[HSE06+SOC] LuOBr in P4/nmm, electrons: highest power factor over relaxation time (with a coefficient of at least 100 microvolt per K, 300 K) = 4.1 ×10¹⁰ W/(m K² s), highest power factor over relaxation time (with a coefficient of at least 100 microvolt per K, 600 K) = 14 ×10¹⁰ W/(m K² s), highest power factor over relaxation time (with a coefficient of at least 100 microvolt per K, 900 K) = 29 ×10¹⁰ W/(m K² s)